Computed values

ωB97M-V//r²SCAN+rVV10 predicts that the etch reaction LiF(s) + Hdmae(g) → Li(dmae)(g) + HF(g) (dmae = 2-dimethylaminoethoxide) of LiF (bulk) (Fm-3m) (remark: only r2SCAN+rVV10 has a lab check's verdict) has an overall reaction energy per atom removed of 3.29 eV.
r²SCAN+rVV10 gives the etch reaction MgF2(s) + 2 HI(g) → MgI2(g) + 2 HF(g) of MgF2 (bulk) (P42/mnm) an overall reaction energy per atom removed of 3.81 eV.
ωB97M-V//r²SCAN+rVV10 gives the reaction Al* + 3 F* + 3 CH3SH(g) → Al vacancy + Al(SCH3)3(g) + 3 HF(g) at a top Al atom (originally bonded to 5 F) on α-AlF3(01-12) (CN = 5 site) (1.92 nm² surface cell) (remark: r2SCAN+rVV10 missed its lab check on which materials etch) an overall reaction energy per atom removed of 7.76 eV.
r²SCAN+rVV10 gives the reaction Sn* + 4 F* + 2 CH3COOH(g) → Sn vacancy + SnF2(CH3COO)2(g) + 2 HF(g) at a top Sn atom (originally bonded to 6 F) on SnF4 (001) (1.65 nm² surface cell) (remark: this method missed its lab check on which materials etch) an overall reaction energy per atom removed of 3.80 eV.
r²SCAN+rVV10 predicts that the etch reaction InF3(s) + 3 iPrOH(g) → In(OiPr)3(g) + 3 HF(g) of InF3 (bulk) (R-3c) has an overall reaction energy per atom removed of 4.44 eV.
HSE06-D3(BJ)//r²SCAN+rVV10 gives the etch reaction CuCl2(s) + Hacnac(g) → CuCl(acnac)(g) + HCl(g) (acnac = 4-iminopent-2-en-2-olate) of bulk CuCl2 (C2/m) (remark: only r2SCAN+rVV10 has a lab check's verdict) an overall reaction energy per atom removed of 1.56 eV.
r²SCAN+rVV10 gives the reaction Ga* + 3 F* + 2 HCOOH(g) → Ga vacancy + GaF(HCOO)2(g) + 2 HF(g) at a top Ga atom (originally bonded to 6 F) on GaF3(01-12) surface at a six-coordinate site (2.01 nm² surface cell) (remark: this method missed its lab check on which materials etch) an overall reaction energy per atom removed of 4.05 eV.
RPBE//r²SCAN+rVV10 predicts that the reaction Fe* + 2 HCl(g) + TMEDA(g) → FeCl2(TMEDA)(g) + H2(g) (TMEDA = tetramethylethylenediamine) at the added Fe atom (originally bonded to 4 Fe) on Fe(110) + adatom (1.44 nm² surface cell) (remark: not checked against measurements) has an overall reaction energy per atom removed of -1.56 eV.
rev-vdW-DF2//r²SCAN+rVV10 gives the reaction Cd* + 2 F* + 2 SiH4(g) → Cd vacancy + CdH2(g) + 2 SiH3F(g) at a top Cd atom (originally bonded to 7 F) on CdF2(111) (1.50 nm² cell) (remark: r2SCAN+rVV10 missed its lab check on which materials etch) an overall reaction energy per atom removed of 2.01 eV.
r²SCAN+rVV10 gives the etch reaction LaCl3(s) + HCOOH(g) → LaCl2(HCOO)(g) + HCl(g) of LaCl3 (bulk) (P63/m) an overall reaction energy per atom removed of 3.26 eV.
r²SCAN+rVV10 predicts that the reaction Si* + 4 CH3OH(g) → Si vacancy holding 4 H + Si(OCH3)4(g) at a top Si atom (originally bonded to 4 O) on amorphous SiO2 (1.4 free OH per nm²) (1.45 nm² surface cell) (remark: this method missed its lab check on which materials etch; a state may be metastable; another Si also takes a fifth neighbour, which the equation doesn't show; one patch of a glass that a learned potential made; the site is in a strained three-membered ring; the surface is metastable, as it has a lower form) has an overall reaction energy per atom removed of -2.61 eV.
rev-vdW-DF2//r²SCAN+rVV10 gives the reaction In* + 3 F* + 2 H2O(g) → In vacancy + InF(OH)2(g) + 2 HF(g) at a top In atom (originally bonded to 3 O and 3 F) on surface-fluorinated bixbyite In2O3(111) (F coverage: 3.4 atoms/nm²) (1.78 nm² surface cell) (remark: r2SCAN+rVV10 missed its lab check on which materials etch) an overall reaction energy per atom removed of 5.98 eV.
RPBE//r²SCAN+rVV10 predicts that the reaction Zr* + 4 iPrOH(g) → Zr vacancy holding 4 H + Zr(OiPr)4(g) at a top Zr atom (originally bonded to 6 O) on bare monoclinic ZrO2(-111) (1.33 nm² cell) (remark: r2SCAN+rVV10 missed its lab check on which materials etch; the last uptake includes an O atom's return to its site) has an overall reaction energy per atom removed of -0.56 eV.
rev-vdW-DF2//r²SCAN+rVV10 predicts that the etch reaction YF3(s) + 3 HCOOH(g) → Y(HCOO)3(g) + 3 HF(g) of YF3 (bulk) (Pnma) (remark: only r2SCAN+rVV10 has a lab check's verdict) has an overall reaction energy per atom removed of 3.69 eV.
RPBE//r²SCAN+rVV10 predicts that the reaction Ga* + 3 F* + en(g) → Ga vacancy + GaF3(en)(g) (en = ethylenediamine) at a top Ga atom (originally bonded to 3 F and 2 O) on fluorinated β-Ga2O3(010), with 11.6 F per nm² (1.37 nm² cell) (remark: not checked against measurements; the surface is metastable, as it has a lower form) has an overall reaction energy per atom removed of 0.78 eV.
RPBE//r²SCAN+rVV10 predicts that the reaction Hf* + 4 F* + 2 C2H6(g) → Hf vacancy + HfF2(C2H5)2(g) + 2 HF(g) at a top Hf atom (originally bonded to 6 F) on HfF4 (-111) (1.78 nm² surface cell) (remark: r2SCAN+rVV10 missed its lab check on which materials etch) has an overall reaction energy per atom removed of 5.99 eV.